Simulation summary

formula	space group	case	functional	remark	result
Zr2TaNb2N5	R3m	-	PET-MAD-S 1.6 (machine-learned potential)	without LO-TO splitting	top optical phonon 568 cm-1
Zn2Hg2S2TeSe	Pm	under biaxial strain of -0.5% in the (001) plane	DFT-PBE	-	lattice constant a 6.873 Å; lattice constant b 4.202 Å; lattice constant c 7.355 Å; density 6.274 g/cm³; mean distance to the nearest neighbour 2.465 Å; shortest distance from S to its first shell of neighbours 2.341 Å
magnesium metasilicate	R32	ε_[1-100] = +1.2%, uniaxial	PBEsol+D3	doubtful	hole mass (harmonic mean over directions) 2.622 m_e
SnGe (tin germanide)	C2/m	-	DFT (LDA)	-	lowest optical phonon at the zone centre (negative if imaginary) 46.74 cm⁻¹
intermetallic Nb3W4	Cm	strained +4.5% in shear between [010] and [001]	DFT-PBE	-	energy relative to the unstrained cell 11.47 meV/atom; shear stress 4.786 GPa
intermetallic AgIn3	I4/mmm	under biaxial strain of +2% in the (001) plane	DFT (LDA)	-	density of states within about 0.2 eV of the Fermi level 0.414 states/eV per atom; mean Fermi velocity 12.58 10⁵ m/s; energy relative to the unstrained cell 5.525 meV/atom; mean in-plane stress, positive in tension 1.757 GPa
RuPtPd2Si4 (ruthenium platinum palladium silicide)	Pm	-	DFT-PBE	-	volume 14.7 Å³/atom
HfZr2N3	Cmmm	-	DFT-PBEsol	-	volume 11.6 Å³/atom
La2Cl3I3	Amm2	ε_[100] = +1.5%, uniaxial	PBE+D3(BJ)	without LO-TO splitting	top optical phonon 214 cm-1
Ca2GaSbO6	P4/mmm	-	optB88-vdW	-	energy of formation -2.40 eV/atom
W3Hf4MoSi8 (tungsten hafnium molybdenum silicide)	Pm	same cell size and shape as W3Ti4MoSi8	DFT-r2SCAN	-	density of states within about 0.4 eV of the Fermi level 0.477 states/eV per atom
ScAlN2 (scandium aluminum nitride)	P3m1	at 10 gigapascals	GW (G0W0@PBEsol)	-	calculated band gap 3.18 eV